Calculated properties

r2SCAN+rVV10//rev-vdW-DF2 run on Al(CH3)ClF adsorbed on Al-terminated D023-ZrAl3(110) (remark: the same calculation in rev-vdW-DF2 missed its lab check on binding energies) finished: ΔG of adsorption at 200 °C and a pressure of 10 Pa, harmonic adsorbate model = -0.85 eV, ΔG of adsorption at 300 °C and a pressure of 10 Pa, harmonic adsorbate model = -0.58 eV, ΔG of adsorption at 400 °C and a pressure of 10 Pa, harmonic adsorbate model = -0.32 eV
r2SCAN+rVV10//rev-vdW-DF2 run on Al/Ni-terminated NiAl(110) with adsorbed Ni(PF₃)₄ (remark: the same calculation in rev-vdW-DF2 missed its lab check on binding energies) finished: ΔG of adsorption at 200 °C and a pressure of 10 Pa, harmonic adsorbate model = 0.80 eV, ΔG of adsorption at 300 °C and a pressure of 10 Pa, harmonic adsorbate model = 1.06 eV, ΔG of adsorption at 400 °C and a pressure of 10 Pa, harmonic adsorbate model = 1.32 eV